DFT results

Compound, Symmetry, Case, Theory, Result
Bi2TeO6, P21/c, "Te vacancy, in equilibrium with the phases into which the crystal would decompose", r²SCAN with HSE06 band edges, defect formation energy of the +4 charge state for EF at the valence band edge 0.30 eV; defect formation energy of the +3 charge state for EF at the valence band edge 0.32 eV
CuAu(101) on SiO2(111) (α-cristobalite structure), -, -, r²SCAN+rVV10 with HSE06 band edges, n-type SBH 3.20 eV
Pb2Ti3O8, C2/m, "Cr on Ti's site, site 4h at 0 0.26 0.5", r²SCAN+rVV10 with HSE06 band edges, (2+/+) level relative to the valence band maximum 0.12 eV
PbTiO3(100) [P4mm] on top of Bi2OS2(001) [P4/nmm], -, -, r²SCAN+rVV10 with HSE06 band edges, Ev(film) - Ev(substrate) -0.95 eV; Ec(film) - Ec(substrate) 1.23 eV
NaBr2Cl6, C2/c, -, r²SCAN+rVV10, volume 30 Å³/atom
ZrRu3B2, No. 191, -, r2SCAN meta-GGA, zirconium electric field gradient (Vzz) 3.74 ×10²¹ V/m²; ηQ(Zr) 0.00; unsigned quadrupole coupling constant (QCC) of Zr 15.9 MHz; highest nuclear quadrupole resonance frequency of zirconium 4.78 MHz; ruthenium electric field gradient (Vzz) -7.05 ×10²¹ V/m²; ηQ(Ru) 0.58
CuSeCl, Cmce, -, r²SCAN+rVV10 shifted to the HSE06 gap, real refractive index (589 nm) 1.28
NbFe2Ni8, No. 12, -, r²SCAN with spin–orbit coupling, Fe orbital moment for magnetization along the b axis 0.053 Bohr magnetons; Nb orbital magnetic moment (spin quantization axis along [−0.17 0 1]) -0.005 Bohr magnetons; Fe orbital magnetic moment (spin quantization axis along [−0.17 0 1]) 0.055 Bohr magnetons